According to DD-PBE0 on HSE06 geometries, the C_i defect in w-aluminium nitride (charge 0, spin 1, about Cs symmetry, nucleus: Al with 3 N at 1.86 to 1.87 Å and 1 C at 1.91 Å, 1.91 Å from the atom with the most spin, mean of 2 alike) (remark: the ground state is unsure) has a quadrupole coupling eQVzz/h of ²⁷Al of 5.51 MHz and a net spin on the atom (in its Voronoi cell) of 0.082 electrons.
According to ωB97M-V//r²SCAN+rVV10, clean Si0.5Ge0.5(100)-p(2×2) with buckled dimers and adsorbed N2O (coverage 0.82 per nm², reacted: split into N2 (unbound) and O (on Si), 1 N-O bond opened) (remark: the same calculation in r2SCAN+rVV10 missed its lab check; one random arrangement of the alloy; other products may be lower) has a reactive adsorption energy from the gas (negative if exothermic) of -5.17 eV.
According to r²SCAN+rVV10//rev-vdW-DF2, CH2CHCH(ads) → CHCHCH(ads) + H(ads) on Si-terminated C54-phase TiSi2(111) (remark: not checked against measurements) has a reaction energy (each species adsorbed separately) of -0.03 eV.
At the PBEsol level, wurtzite AlN with Mg on 8.33% of the cation sites and Sn on 8.33% of the cation sites (stress-free, one quasi-random Al40Mg4Sn4N48 cell) (remark: the same calculation in r2SCAN+rVV10 missed its lab check) shows an electromechanical coupling kt² of 8.9 %.
At the LAK on r²SCAN geometries level, a Ga atom (bonded to 4 O at 1.82 to 1.89 Å) in a-GaZnO (Ga:Zn = 5:1) (defect-free, quenched sample 2) (remark: such values missed their lab check; a learned potential made the glass; the sign means little, as η is near 1) shows a quadrupole coupling C_Q of ⁷¹Ga of -9.0 MHz.
At the PBEsol on HSE06 geometries level, a nearest-neighbor B_Si–B_C pair in 4H-carborundum (4H polytype, charge -1, spin 1/2, on the hexagonal site of Si and the quasi-cubic site of C, about Cs symmetry, nucleus: Si with 3 C at 1.89 to 1.91 Å and 1 B at 1.94 Å, 1.94 Å from the atom with the most spin) shows a net spin on the atom (in its Voronoi cell) of 0.011 electrons.
According to LDA on rescaled PBEsol geometries, the (5 4 -1) surface of Mo (Im-3m) (unreconstructed, vicinal to (110)) (remark: not checked against measurements) has a work function of 4.67 eV.
At the rev-vdW-DF2 level, the band of the Si-Cl stretch of Cl bonded to Si (one mode per cell) at the reacting site before the step SiCl2(g) + Cl* → SiCl3* (at a surface Si atom) on Cl-terminated Si(001)-(2×1) (2.4 nm² cell) (remark: not checked against measurements) shows an infrared intensity (per cell, field normal to the surface) of 12 km/mol.
According to PBEsol, Cu randomly substituted for Ta in trigonal tantalum heminitride (P-3m1) (3.0 per 100 lattice sites, or 5% of the Ta sites) has a density of states at the Fermi level of 0.39 states/(eV atom).
According to r²SCAN ΔSCF on r²SCAN+rVV10 geometries, an N atom (in C6H18HfN3; bonded to 2 C and Hf; one of 2 alike) of the adsorbed product of the step Hf(NMe2)4 → Hf(NMe2)3* + NMe2* on clean h-La2O3(0001) surface (coverage 0.83 per nm²) (remark: not checked against measurements; the product may have lower forms; a little less sure, as it converged slowly) has a core-level N 1s binding-energy shift (relative to N bonded to 2 C and Hf in gaseous Hf(NMe2)4) of -1.48 eV and a final-state (screening) part of the N 1s shift (relative to N bonded to 2 C and Hf in gaseous Hf(NMe2)4) of -0.82 eV.
According to r²SCAN, an O atom (bonded to 1 In and 2 Ga; 2.78 Å from the defect) at interstitial H (charge -1; as a hydroxyl; nearest metals Zn at 2.3 Å, In at 2.6 Å, In at 2.7 Å, In at 2.8 Å and Ga at 2.9 Å) in underdense amorphous InGaZnO4 of density 4.75 g/cm³ (remark: such values missed their lab check; a learned potential made the glass; metals trap two of the electrons, and in HSE06 such forms are almost never as stable as charge +1; includes a lasting rearrangement of the glass) has a quadrupole coupling C_Q of ¹⁷O of 5.54 MHz and a field-gradient asymmetry η of 0.62.
According to B2GP-PLYP-D3(BJ)//ωB97X-D3(BJ), the gas-phase dissociative ionization e⁻ + TiMe3 → TiMe2⁺ + CH3 + 2 e⁻ (remark: not checked against measurements) has a thermochemical threshold energy at 0 K of 9.40 eV.